First-principles data

| formula | symmetry | theory | V/N [Å^3/atom] |
|---|---|---|---|
| Ca2Au3Bi | Pmm2 | DFT-r2SCAN | 24.2 |